Simulation summary

r2SCAN meta-GGA predicts that the nitrogen-vacancy pair (N_i–v_Zr) in Zr3Al (Pm-3m) (remark: not checked against measurements) has a formation energy relative to that of N's most stable site (extreme Zr-rich limit, where a native defect costs no energy) of 2.39 eV, a formation energy relative to that of N's most stable site (extreme Al-rich limit, where a native defect costs no energy) of 1.96 eV and a formation energy relative to that of N's most stable site (chemical potentials midway between their two extremes) of 2.18 eV.